Task: estimate the DFT-PBEsol result for P21/c Hf0.5Zr0.5O2 co-doped with 6.25% Al and 6.25% Ga on the cation sublattice, charge-compensated by vacancies on 3.12% of O sites (stress-free, Hf14Zr14Al2Ga2O62 SQS supercell, one configuration).
Answer: mean strain-clamped static permittivity, electronic plus ionic 18.6, lowest principal static dielectric constant at constant strain 16.3, intermediate principal component of the static permittivity tensor (clamped) 18.9 and largest principal low-frequency dielectric constant, clamped (fixed strain) 20.6

Task: estimate the DFT (LDA) result for tetragonal (P42/nmc) ZrO2 with Al on 6.25% of the cation sites and F on 3.12% of the anion sites (stress-free, one quasi-random Zr30Al2O62F2 cell) (remark: the same calculation in r2SCAN+rVV10 missed its lab check).
Answer: mean strain-clamped static permittivity, electronic plus ionic 35.7, lowest principal static dielectric constant at constant strain 21.0, intermediate principal component of the static permittivity tensor (clamped) 42.5 and largest principal low-frequency dielectric constant, clamped (fixed strain) 43.5

Task: estimate the DFT (LDA) result for P21/c Hf0.5Zr0.5O2 co-doped with 6.25% Ga and 6.25% Sc on the cation sublattice, charge-compensated by vacancies on 3.12% of O sites (stress-free, Hf14Zr14Ga2Sc2O62 SQS supercell, one configuration).
Answer: mean strain-clamped static permittivity, electronic plus ionic 18.3, lowest principal static dielectric constant at constant strain 15.6, intermediate principal component of the static permittivity tensor (clamped) 18.6 and largest principal low-frequency dielectric constant, clamped (fixed strain) 20.7

Task: estimate the DFT-HSE06 result for Sr-substituted m-phase HfO2 (P21/c) with a Sr cation fraction of 6.25% and a compensating O-vacancy fraction of 3.12% (stress-free, Hf30Sr2O62 SQS supercell, one configuration).
Answer: mean strain-clamped static permittivity, electronic plus ionic 17.5, lowest principal static dielectric constant at constant strain 15.3, intermediate principal component of the static permittivity tensor (clamped) 18.3 and largest principal low-frequency dielectric constant, clamped (fixed strain) 18.9

Task: estimate the DFT-HSE06 result for Al-Nb co-doped m-Hf0.5Zr0.5O2 (P21/c), 12.5 cat% Al and 12.5 cat% Nb (stress-free, Hf12Zr12Al4Nb4O64 SQS supercell, one configuration).
Answer: mean strain-clamped static permittivity, electronic plus ionic 19.5, lowest principal static dielectric constant at constant strain 16.2, intermediate principal component of the static permittivity tensor (clamped) 20.1 and largest principal low-frequency dielectric constant, clamped (fixed strain) 22.2

Task: estimate the DFT (LDA) result for Zr-substituted anatase TiO2 (1 Zr on Ti sites per 8 formula units) ((101)-oriented film under 0% biaxial strain, space group P-42m, axes of the ideal anatase cell, single domain, 0 K, constant strain) (remark: the same calculation in r2SCAN+rVV10 missed its lab check).
Answer: orientationally averaged static dielectric constant 50.4, static dielectric constant ε_s normal to the film plane 58.1, a-axis static dielectric constant 63.2, static relative permittivity along the b axis 63.0 and zero-frequency relative permittivity for E ∥ c 25.1

Q: What does DFT-r2SCAN give for polar orthorhombic (Pca21) Hf0.5Zr0.5O2 with Se on 3.12% of the anion sites (stress-free, one quasi-random Hf16Zr16O62Se2 cell)?
A: The mean strain-clamped static permittivity, electronic plus ionic is 26.1, the long-axis (a) static dielectric constant, strain-clamped is 22.6, the clamped static relative permittivity along b is 26.8 and the polar-axis (c) static dielectric constant, strain-clamped is 28.9.

Q: What does DFT (LDA) give for rutile TiO2 with 1 Zr for Ti in 8 formula units ((101) film clamped to the lattice of SnO2, space group P1, the ideal rutile cell's axes, single domain at 0 K and fixed strain) (remark: the same calculation in r2SCAN+rVV10 missed its lab check; for one orientation of the dopants; the cell is polar, so this may be a frozen ferroelectric's response; undoped rutile TiO2 comes out much too soft)?
A: The orientationally averaged static dielectric constant is 130, the static dielectric constant ε_s normal to the film plane is 132, the a-axis static dielectric constant is 101, the static relative permittivity along the b axis is 113 and the zero-frequency relative permittivity for E ∥ c is 176.

Q: What does DFT-PBEsol give for Al+Ta co-substituted ZrO2 with the tetragonal P42/nmc structure (cation-site fractions: 3.12% Al, 3.12% Ta) (stress-free, Zr30AlTaO64 SQS supercell, one configuration) (remark: the same calculation in r2SCAN+rVV10 missed its lab check)?
A: The mean strain-clamped static permittivity, electronic plus ionic is 57.5, the lowest principal static dielectric constant at constant strain is 19.9, the intermediate principal component of the static permittivity tensor (clamped) is 70.8 and the largest principal low-frequency dielectric constant, clamped (fixed strain) is 81.8.

Q: What does DFT-r2SCAN give for monoclinic (P21/c) Hf0.5Zr0.5O2 with Ge on 3.12% of the cation sites (stress-free, one quasi-random Zr16Hf15GeO64 cell)?
A: The mean strain-clamped static permittivity, electronic plus ionic is 19.0, the lowest principal static dielectric constant at constant strain is 15.9, the intermediate principal component of the static permittivity tensor (clamped) is 19.5 and the largest principal low-frequency dielectric constant, clamped (fixed strain) is 21.6.

Task: estimate the r2SCAN+rVV10 result for Y-doped polar orthorhombic HfO2 (Pca2₁) with Y on 12.5% of cation sites and charge-compensating vacancies on 3.12% of O sites ((111) film, in-plane biaxial strain 0%, a single quasi-random Hf28Y4O62 configuration) (remark: not checked against measurements).
Answer: mean strain-clamped static permittivity, electronic plus ionic 22.1, through-thickness static dielectric constant at fixed strain 21.5, mean electronic dielectric constant 4.58, long-axis (a) static dielectric constant, strain-clamped 19.1, clamped static relative permittivity along b 22.3 and polar-axis (c) static dielectric constant, strain-clamped 24.9

Task: estimate the DFT-r2SCAN result for HfO2 in the tetragonal P42/nmc phase with 12.5% cerium substitution on the cation sublattice (in-plane lattice fixed to the polar phase's (111) plane at -2% biaxial strain, most stable orientation of this phase, one Hf28Ce4O64 special quasirandom structure) (remark: the same calculation in r2SCAN+rVV10 missed its lab check; the tetragonal cell is distorted, and is tetragonal only on average).
Answer: mean strain-clamped static permittivity, electronic plus ionic 26.1, out-of-plane static dielectric constant (constant strain, fourfold axis ~55° from the surface normal) 21.8, lowest principal static dielectric constant at constant strain 18.0, intermediate principal component of the static permittivity tensor (clamped) 25.2 and largest principal low-frequency dielectric constant, clamped (fixed strain) 35.1

Q: What does DFT-PBEsol give for a periodic (100) heterostructure of rutile-structured TiO2 and GeO2 (2 and 2 cation planes in turn, stress-free, space group Pmn21, the ideal rutile cell's axes, single domain at 0 K and fixed strain) (remark: the same calculation in r2SCAN+rVV10 missed its lab check; undoped rutile TiO2 comes out much too soft)?
A: The orientationally averaged static dielectric constant is 69.7, the cross-plane static dielectric constant κ is 28.2, the a-axis static dielectric constant is 28.2, the static relative permittivity along the b axis is 34.6 and the zero-frequency relative permittivity for E ∥ c is 146.

Task: estimate the r2SCAN+rVV10 with PBEsol's Born charges and ε∞ result for Ruddlesden-Popper Sr2TiO4 with 1 Ca for Sr in 4 formula units (stress-free, space group Cm, the ideal Ruddlesden-Popper cell's axes a ≤ b, single domain at 0 K and fixed strain) (remark: this method missed its lab check; the cell is polar, so this may be a frozen ferroelectric's response).
Answer: orientationally averaged static dielectric constant 53.2, a-axis static dielectric constant 73.6, static relative permittivity along the b axis 66.1 and zero-frequency relative permittivity for E ∥ c 19.9

Task: estimate the DFT (LDA) result for the 8-formula-unit BaTiO3 perovskite supercell with 3 Zr substituted for Ti (one quasi-random cell, stress-free, space group Cm, pseudocubic axes a ≤ b ≤ c, single domain at 0 K and fixed strain) (remark: the same calculation in r2SCAN+rVV10 missed its lab check; the cell is polar, so this may be a frozen ferroelectric's response).
Answer: orientationally averaged static dielectric constant 55.4, a-axis static dielectric constant 62.6, static relative permittivity along the b axis 51.8 and zero-frequency relative permittivity for E ∥ c 51.8

Q: What does DFT-r2SCAN give for vacancy-compensated P21/c ZrO2 with 6.25 cation% Y and 1.56% of the O sites empty (dopants filling adjacent cation layers in sequence, layer normal along c of the polar phase) (unstrained Zr30Y2O63 supercell)?
A: The mean strain-clamped static permittivity, electronic plus ionic is 19.7, the mean electronic dielectric constant is 4.76, the lowest principal static dielectric constant at constant strain is 16.7, the intermediate principal component of the static permittivity tensor (clamped) is 20.4 and the largest principal low-frequency dielectric constant, clamped (fixed strain) is 22.1.

Q: What does DFT (LDA) give for perovskite (SrHfO3)_8 containing 1 Hf-site Ga and 1 O-site F (most stable configuration found, fully relaxed, P1 symmetry, pseudocubic a ≤ b ≤ c, clamped single-domain values at 0 K) (remark: the same calculation in r2SCAN+rVV10 missed its lab check)?
A: The orientationally averaged static dielectric constant is 26.0, the a-axis static dielectric constant is 24.9, the static relative permittivity along the b axis is 24.7 and the zero-frequency relative permittivity for E ∥ c is 28.5.

Q: What does r2SCAN+rVV10 give for Ca-W co-doped m-Hf0.5Zr0.5O2 (P21/c), 6.25 cat% Ca and 6.25 cat% W (stress-free, Hf14Zr14Ca2W2O64 SQS supercell, one configuration)?
A: The mean strain-clamped static permittivity, electronic plus ionic is 19.7, the lowest principal static dielectric constant at constant strain is 16.0, the intermediate principal component of the static permittivity tensor (clamped) is 21.0 and the largest principal low-frequency dielectric constant, clamped (fixed strain) is 22.2.

Task: estimate the DFT-r2SCAN result for monoclinic HfO2 (P21/c) with 6.25% of its metal sites occupied by Sn and 3.12% of its O sites empty, the vacancies being uncompensated (stress-free, Hf30Sn2O62 SQS supercell, one configuration) (remark: not checked against measurements).
Answer: mean strain-clamped static permittivity, electronic plus ionic 18.6, mean electronic dielectric constant 4.74, lowest principal static dielectric constant at constant strain 15.9, intermediate principal component of the static permittivity tensor (clamped) 19.3 and largest principal low-frequency dielectric constant, clamped (fixed strain) 20.7

Task: estimate the DFT-HSE06 result for Ga-Ta co-doped m-ZrO2 (P21/c), 12.5 cat% Ga and 12.5 cat% Ta (stress-free, Zr24Ga4Ta4O64 SQS supercell, one configuration).
Answer: mean strain-clamped static permittivity, electronic plus ionic 20.3, lowest principal static dielectric constant at constant strain 17.3, intermediate principal component of the static permittivity tensor (clamped) 20.9 and largest principal low-frequency dielectric constant, clamped (fixed strain) 22.9

Task: estimate the DFT-PBEsol result for polar orthorhombic ZrO2 with Ti substituting for 6.25% of the cations (stress-free, Zr30Ti2O64 SQS supercell, one configuration).
Answer: mean strain-clamped static permittivity, electronic plus ionic 29.0, long-axis (a) static dielectric constant, strain-clamped 24.4, clamped static relative permittivity along b 32.1 and polar-axis (c) static dielectric constant, strain-clamped 30.7

Q: What does r2SCAN+rVV10 with PBEsol's Born charges and ε∞ give for a perovskite SrTiO3 supercell of 8 formula units with 2 Ti replaced by In and 1 O removed (most stable configuration found, fully relaxed, P1 symmetry, pseudocubic a ≤ b ≤ c, clamped single-domain values at 0 K) (remark: this method missed its lab check; the cell is polar, so this may be a frozen ferroelectric's response; omits the quantum motion that keeps real SrTiO3 non-polar)?
A: The orientationally averaged static dielectric constant is 95.1, the a-axis static dielectric constant is 139, the static relative permittivity along the b axis is 101 and the zero-frequency relative permittivity for E ∥ c is 45.3.

Task: estimate the r2SCAN+rVV10 result for m-ZrO2 (P21/c) with Ce on 6.25% of cation sites, dopants filling adjacent cation planes in turn normal to the polar-phase b axis (unstrained Zr30Ce2O64 supercell).
Answer: mean strain-clamped static permittivity, electronic plus ionic 20.7, lowest principal static dielectric constant at constant strain 17.1, intermediate principal component of the static permittivity tensor (clamped) 21.7 and largest principal low-frequency dielectric constant, clamped (fixed strain) 23.4

Q: What does DFT (LDA) give for tetragonal ZrO2 (P42/nmc) (epitaxial constraint: polar phase (011), biaxial strain +3%, orientation chosen by lowest energy for this phase) (remark: the same calculation in r2SCAN+rVV10 missed its lab check; the tetragonal cell is distorted, and is tetragonal only on average; linear only in small fields)?
A: The mean strain-clamped static permittivity, electronic plus ionic is 32.2, the clamped out-of-plane static dielectric constant with the c axis lying in the film plane is 33.0, the lowest principal static dielectric constant at constant strain is 19.4, the intermediate principal component of the static permittivity tensor (clamped) is 33.0 and the largest principal low-frequency dielectric constant, clamped (fixed strain) is 44.1.

Q: What does DFT-PBEsol give for (B + F)-doped rutile TiO2 (8-f.u. cell, 1 Ti replaced with B, 1 O replaced with F) (lowest-energy ordering found, stress-free lattice, symmetry P1, ideal rutile axes chosen so that a ≤ b, single domain, mechanically clamped response at 0 K) (remark: the same calculation in r2SCAN+rVV10 missed its lab check; the cell is polar, so this may be a frozen ferroelectric's response; undoped rutile TiO2 comes out much too soft)?
A: The orientationally averaged static dielectric constant is 89.8, the a-axis static dielectric constant is 91.8, the static relative permittivity along the b axis is 97.1 and the zero-frequency relative permittivity for E ∥ c is 80.4.

Q: What does DFT-PBEsol give for Er-doped, O-deficient tetragonal Hf0.5Zr0.5O2 (P42/nmc) with Er on 6.25% of cation sites and compensating vacancies on 1.56% of O sites (in-plane lattice fixed to the polar phase's (111) plane at -2% biaxial strain, most stable orientation of this phase, one Hf15Zr15Er2O63 special quasirandom structure) (remark: the same calculation in r2SCAN+rVV10 missed its lab check; the tetragonal cell is distorted, and is tetragonal only on average)?
A: The mean strain-clamped static permittivity, electronic plus ionic is 35.4, the out-of-plane static dielectric constant (constant strain, fourfold axis ~55° from the surface normal) is 39.3, the lowest principal static dielectric constant at constant strain is 21.0, the intermediate principal component of the static permittivity tensor (clamped) is 38.1 and the largest principal low-frequency dielectric constant, clamped (fixed strain) is 47.1.

Q: What does DFT-PBEsol give for RP Sr2TiO4 ((001) film clamped to the lattice of SrRuO3, space group I4/mmm, the ideal Ruddlesden-Popper cell's axes a ≤ b, single domain at 0 K and fixed strain) (remark: the same calculation in r2SCAN+rVV10 missed its lab check)?
A: The orientationally averaged static dielectric constant is 102, the static dielectric constant ε_s normal to the film plane is 19.1, the a-axis static dielectric constant is 143, the static relative permittivity along the b axis is 143 and the zero-frequency relative permittivity for E ∥ c is 19.1.

Task: estimate the r2SCAN+rVV10 with PBEsol's Born charges and ε∞ result for B-doped rutile TiO2 with 2 B replacing Ti and 1 O vacancy per 8 formula units (lowest-energy ordering found, stress-free lattice, symmetry P1, ideal rutile axes chosen so that a ≤ b, single domain, mechanically clamped response at 0 K) (remark: this method missed its lab check; the rutile cell is probably only metastable; the cell is polar, so this may be a frozen ferroelectric's response; undoped rutile TiO2 comes out much too soft).
Answer: orientationally averaged static dielectric constant 33.2, a-axis static dielectric constant 29.4, static relative permittivity along the b axis 29.2 and zero-frequency relative permittivity for E ∥ c 41.0

Task: estimate the DFT (LDA) result for Sc-substituted rutile TiO2 with interstitial hydrogen (8-f.u. supercell, 2 Sc_Ti, 2 H_i) (lowest-energy ordering found, stress-free lattice, symmetry P1, ideal rutile axes chosen so that a ≤ b, single domain, mechanically clamped response at 0 K) (remark: the same calculation in r2SCAN+rVV10 missed its lab check; undoped rutile TiO2 comes out much too soft).
Answer: orientationally averaged static dielectric constant 46.6, a-axis static dielectric constant 44.1, static relative permittivity along the b axis 49.3 and zero-frequency relative permittivity for E ∥ c 46.5

Q: What does DFT (LDA) give for HfO2 in the tetragonal P42/nmc phase with 6.25% silicon substitution on the cation sublattice (in-plane lattice fixed to the polar phase's (111) plane at -3% biaxial strain, most stable orientation of this phase, one Hf30Si2O64 special quasirandom structure) (remark: the same calculation in r2SCAN+rVV10 missed its lab check; the tetragonal cell is distorted, and is tetragonal only on average)?
A: The mean strain-clamped static permittivity, electronic plus ionic is 21.6, the out-of-plane static dielectric constant (constant strain, fourfold axis ~55° from the surface normal) is 20.8, the lowest principal static dielectric constant at constant strain is 17.5, the intermediate principal component of the static permittivity tensor (clamped) is 20.9 and the largest principal low-frequency dielectric constant, clamped (fixed strain) is 26.5.

Task: estimate the DFT-r2SCAN result for Mg-doped polar orthorhombic HfO2 (Pca2₁) with Mg on 6.25% of cation sites and charge-compensating vacancies on 3.12% of O sites ((111) film, in-plane biaxial strain 0%, a single quasi-random Hf30Mg2O62 configuration) (remark: not checked against measurements).
Answer: mean strain-clamped static permittivity, electronic plus ionic 21.1, through-thickness static dielectric constant at fixed strain 21.5, mean electronic dielectric constant 4.57, long-axis (a) static dielectric constant, strain-clamped 18.7, clamped static relative permittivity along b 22.1 and polar-axis (c) static dielectric constant, strain-clamped 22.6

Q: What does DFT-r2SCAN give for Sr+W co-substituted ZrO2 with the tetragonal P42/nmc structure (cation-site fractions: 3.12% Sr, 3.12% W) (stress-free, Zr30SrWO64 SQS supercell, one configuration) (remark: the same calculation in r2SCAN+rVV10 missed its lab check; functionals disagree widely)?
A: The mean strain-clamped static permittivity, electronic plus ionic is 64.3, the lowest principal static dielectric constant at constant strain is 19.9, the intermediate principal component of the static permittivity tensor (clamped) is 68.7 and the largest principal low-frequency dielectric constant, clamped (fixed strain) is 104.4.